InAuAg in P4/nmm, #129; r²SCAN; first-neighbor distance r(Ag–In): 2.88 Å; first-neighbor distance r(Au–In): 2.88 Å
InICl2 in C2/m, #12; r2SCAN+rVV10; E_form: -1.2 eV atom⁻¹
Au3As2F18 in P2_1/c, #14; HSE; max abs(m) in Au atomic spheres: 0.61 μB
Ba2Y2CuPtO8 in Pnma; r²SCAN; second-order elastic constant C11: 200 GPa; second-order elastic constant C12: 78.7 GPa; second-order elastic constant C13: 92.0 GPa; second-order elastic constant C22: 274 GPa; second-order elastic constant C23: 82.4 GPa; second-order elastic constant C33: 212 GPa
strontium titanate in P6_3/mmc, #194; r2SCAN + spin-orbit coupling; spin-orbit-induced spin splitting in the valence band: 0.00 meV; spin-splitting parameter α of the valence band: 0.00 eV Å; energy separation of the spin-split conduction bands: 0.00 meV; spin-splitting parameter α of the conduction band: 0.00 eV Å
AlZn2PdY4 in R-3m, #166; r²SCAN; color coordinate L*: 74; CIELAB a* (+ red, − green): 1; CIELAB b*: 0.00; colour coordinate C* (CIELAB): 1
NiAc2O4 in I4/mmm, #139; r2SCAN+U; electron band mass: 0.50 m₀
Bi-2234 (Cu4Bi2Ca3Sr2O12); r²SCAN; first-neighbor distance r(Cu–O): 1.88 Å; first-neighbor distance r(Bi–O): 2.02 Å; first-neighbor distance r(Ca–O): 2.44 Å; first-neighbor distance r(Sr–O): 2.60 Å
NbGd3O7 in Pc, #7, Mössbauer signal from 155Gd nuclei; r²SCAN; average isomer shift relative to the SmPd3 source: 0.50 mm/s
Cu3SiTe4 in I-42m; r2SCAN+rVV10; second-order elastic constant C11: 81.2 GPa; second-order elastic constant C12: 53.5 GPa; second-order elastic constant C13: 55.4 GPa; second-order elastic constant C33: 82.3 GPa; second-order elastic constant C44: 31.5 GPa; second-order elastic constant C66: 29.1 GPa
In3Cr4Sc2C3 in C2/c, #15; r²SCAN; mean atoms-in-molecules (AIM) basin volume for Sc: 10.4 Å^3; mean atoms-in-molecules (AIM) basin volume for Cr: 11.1 Å^3; mean atoms-in-molecules (AIM) basin volume for In: 24.3 Å^3; mean atoms-in-molecules (AIM) basin volume for C: 12.5 Å^3
Tm2GeI2 in R-3m, #166; r2SCAN+rVV10 shifted to the HSE06 gap; ordinary index no at 589 nm (E ⊥ c): 2.71; n (E ∥ c, λ = 589 nm): 3.17